Computed values

Calculations on Ba1 Ir1 O5 in P-1 with r2SCAN meta-GGA (remark: may be too low, without LO-TO splitting) yield a maximum phonon frequency of 799 cm^-1.

Calculations on Er2Mn2O7 in Fd-3m with r2SCAN+U yield a maximum phonon frequency of 749 cm^-1, an average phonon frequency of 380 cm^-1, a Debye temperature θ_D from the average phonon frequency of 728 K, a largest frequency gap in the phonon band structure of 32 cm^-1, an E_ZPE of 70.6 meV/atom and a mass-specific isochoric heat capacity at 298 K of 0.366 J g⁻¹ K⁻¹.

With r2SCAN meta-GGA, we obtain for Cu1 O4 Sn1 Zn1 in Imma a maximum phonon frequency of 660 cm^-1, an ω_LO,max at Γ of 660 cm^-1, an average phonon frequency of 342 cm^-1, a Debye temperature θ_D from the average phonon frequency of 657 K, a largest frequency gap in the phonon band structure of 0 cm^-1 and an E_ZPE of 63.7 meV/atom.

Calculations on La1 Sc1 Si1 in I4/mmm with r2SCAN meta-GGA yield a maximum phonon frequency of 268 cm^-1, an average phonon frequency of 161 cm^-1, a Debye temperature θ_D from the average phonon frequency of 309 K, a largest frequency gap in the phonon band structure of 0 cm^-1, an E_ZPE of 29.9 meV/atom and a mass-specific isochoric heat capacity at 298 K of 0.333 J g⁻¹ K⁻¹.

Calculations on F6 Fe4 O1 in P42/nmc with r2SCAN+U yield a maximum phonon frequency of 541 cm^-1, an ω_LO,max at Γ of 540 cm^-1, an average phonon frequency of 260 cm^-1, a Debye temperature θ_D from the average phonon frequency of 499 K, a largest frequency gap in the phonon band structure of 0 cm^-1 and an E_ZPE of 48.4 meV/atom.

Calculations on Ca6 Mn1 N5 in P63/mcm with r2SCAN meta-GGA yield a maximum phonon frequency of 774 cm^-1, an ω_LO,max at Γ of 774 cm^-1, an average phonon frequency of 296 cm^-1, a Debye temperature θ_D from the average phonon frequency of 568 K, a largest frequency gap in the phonon band structure of 167 cm^-1 and an E_ZPE of 55.1 meV/atom.

Calculations on ordered Sn0.5Ge0.5 in F-43m with r2SCAN meta-GGA (remark: may be too low, without LO-TO splitting) yield a maximum phonon frequency of 236 cm^-1.

With r2SCAN meta-GGA, we obtain for Ba5TaN4F2 in Amm2 (remark: has imaginary modes; may be too low, without LO-TO splitting) a maximum phonon frequency of 785 cm^-1.